First-principles data

[HSE06@PBE] TaSbO5 (I4mm, no. 107): theoretical band gap = 3.81 eV
[MACE-MPA-0 (machine-learned potential)] Tl4Pt (Im-3m, no. 229), at 2 GPa: volume = 28.7 Å³ per atom
[PBE] BiSbSeTe2, two-dimensional crystal: lowest optical phonon at the zone centre (negative if imaginary) = 37.96 cm⁻¹
[PBE] L12 MnNi3 (Pm-3m), +0.5% biaxial strain in the (111) plane (remark: doubtful: it includes the strain energy of another functional's geometry): energy relative to the unstrained cell = -4.331 meV/atom
[TPSS] Si2P2O (Cmc21, no. 36), -2% biaxial strain in the (001) plane: mean electron effective mass = 0.44 electron masses
[PW91] HfTiCSi (R3m, no. 160), at 6 GPa: volume = 14.0 Å³ per atom
[MACE-MPA-0 (machine-learned potential)] NbNiSi2 (Pmmm, no. 47) (remark: doubtful: it relaxed to a cell whose proportions differ from the given one's by over 8%): bulk modulus = 196 GPa
[PBE] CoMnB2 (Pmn21, no. 31): longest distance from Mn to its first shell of neighbours = 2.198 Å
[PET-MAD-S 1.6 (machine-learned potential)] ZnSiN2 (P-6m2): lowest optical phonon at the zone centre (negative if imaginary) = -187.2 cm⁻¹
[LDA] SnPbSr6O2 (P4/mmm, no. 123), +1% uniaxial strain along [100]: lattice constant c = 10.07 Å, density = 5.680 g/cm³, mean distance to the nearest neighbour = 2.731 Å, shortest distance from O to its first shell of neighbours = 2.512 Å, longest distance from O to its first shell of neighbours = 2.548 Å, mean transverse strain = -0.195 %
[PBEsol] ordered Hg3Sb1.5As0.5 (R-3m, no. 166): volume = 29.4 Å³ per atom
[PBE] Cd5MgO6 (Cm, no. 8): mean distance from the Cd site to its 4 nearest neighbours = 2.228 Å
[HSE06@PBE] ordered CdSn0.5Si0.5O3 (R3, no. 146), -1.2% biaxial strain in the (10-10) plane: theoretical smallest direct gap = 3.396 eV
[PET-MAD-S 1.6 (machine-learned potential)] AlB5N6 (Cm), -3.6% biaxial strain in the (100) plane, other dimensions held: energy relative to the unstrained cell = 47.48 meV/atom, mean in-plane stress, positive in tension = -34.36 GPa
[PBEsol] TlPd5As (P4/mmm, no. 123), +2% uniaxial strain along [100]: theoretical band gap = 0.00 eV
[PBEsol] Ru4RhCoAl6 (P4mm), +2.25% biaxial strain in the (001) plane: energy relative to the unstrained cell = 14.76 meV/atom, mean in-plane stress, positive in tension = 7.953 GPa